Calculations on Sc3Ga2InN6 [Amm2] (-2% isotropic strain within the (001) plane) with r2SCAN yield a longest distance from N to its first shell of neighbours of 2.267 Å and a strain normal to the (001) plane of 2.079 %.
Calculations on C14H10N4O4 [P-1] with HSE06+D3 yield a longest distance from N to its first shell of neighbours of 1.334 Å.
With HSE06+D3, we obtain for β-acetonitrile (MeCN) a longest distance from N to its first shell of neighbours of 1.155 Å.
Calculations on Ba2AuN [Cmcm] (-1% biaxial strain in the (001) plane) with r2SCAN yield a longest distance from N to its first shell of neighbours of 2.888 Å and a strain normal to the (001) plane of 0.945 %.
With HSE06, we obtain for Zn2PN3 [Cmc21] a longest distance from N to its first shell of neighbours of 1.713 Å.
With r2SCAN, we obtain for Hf3GeN [Cmcm] (+0.8% isotropic strain within the (100) plane) a longest distance from N to its first shell of neighbours of 2.281 Å and a strain normal to the (100) plane of -0.788 %.
Calculations on C8H16N2O8S2 [P-1] with r²SCAN+D3(BJ) yield a longest distance from N to its first shell of neighbours of 1.037 Å.
With r²SCAN+D3(BJ), we obtain for C6H6N4O2 [P-1] (+2% isotropic strain within the (100) plane) a longest distance from N to its first shell of neighbours of 1.338 Å and a strain normal to the (100) plane of -1.276 %.
Calculations on C5H5Br2N [Pca21] (under an applied pressure of 1.5 GPa) with r²SCAN+D3(BJ) yield a longest distance from N to its first shell of neighbours of 1.058 Å and a change in volume of -8.283 %.
With HSE06+D3, we obtain for C2N4O4Te3 [C2/c] ([100] axis strained uniaxially by +2%) a longest distance from N to its first shell of neighbours of 1.899 Å.
Calculations on C14H14N4O4 [P-1] with HSE06+D3 yield a longest distance from N to its first shell of neighbours of 1.415 Å.
Calculations on Ca4N2Se [Cmcm] (at 10 GPa) with HSE06 yield a longest distance from N to its first shell of neighbours of 2.527 Å and a change in volume of -11.08 %.
Calculations on C10H6Cl2N2S2 [P-1] (under an applied pressure of 2 GPa) with r²SCAN+D3(BJ) yield a longest distance from N to its first shell of neighbours of 1.373 Å and a change in volume of -10.33 %.
With PBEsol, we obtain for NbTaN2 [Imm2] (-1% isotropic strain within the (001) plane) a longest distance from N to its first shell of neighbours of 2.257 Å and a strain normal to the (001) plane of 0.479 %.
Calculations on C4H5N3O2 [P1] (+3% uniaxial strain along [100]) with HSE06+D3 yield a longest distance from N to its first shell of neighbours of 1.450 Å.
With HSE06+D3, we obtain for C16H8N2 [P-1] (under an applied pressure of 2 GPa) a longest distance from N to its first shell of neighbours of 1.156 Å and a change in volume of -11.66 %.
Calculations on MoTi2N3 [Immm] (under an applied pressure of 6 GPa) with r2SCAN yield a longest distance from N to its first shell of neighbours of 2.188 Å and a change in volume of -1.830 %.
With r²SCAN+D3(BJ), we obtain for C14H22Cl2Cu2N4O2 [P-1] (under an applied pressure of 6 GPa) a longest distance from N to its first shell of neighbours of 1.438 Å and a change in volume of -19.06 %.
With r²SCAN+D3(BJ), we obtain for C14H16Ag2N6O8 [P-1] (under an applied pressure of 2 GPa) a longest distance from N to its first shell of neighbours of 1.379 Å and a change in volume of -9.073 %.
With r2SCAN, we obtain for Mo2W3N5 [Cm] (+1% isotropic strain within the (001) plane) a longest distance from N to its first shell of neighbours of 2.255 Å and a strain normal to the (001) plane of -0.849 %.
With r2SCAN, we obtain for WHg3N4 [I-42m] ([001] axis strained uniaxially by -2%) (remark: doubtful: a label or description may not fit the structure that was computed) a longest distance from N to its first shell of neighbours of 1.881 Å.
With r²SCAN+D3(BJ), we obtain for C10H16N4O4 [P21/c] (under an applied pressure of 1 GPa) a longest distance from N to its first shell of neighbours of 1.154 Å and a change in volume of -4.560 %.
Calculations on C10H4N2S2 [P-1] (+0.5% biaxial strain in the (010) plane) with HSE06+D3 yield a longest distance from N to its first shell of neighbours of 1.158 Å.
With r2SCAN, we obtain for YCa3NP2 [Immm] ([001] axis strained uniaxially by +1.5%) a longest distance from N to its first shell of neighbours of 2.584 Å and a mean transverse strain of -0.241 %.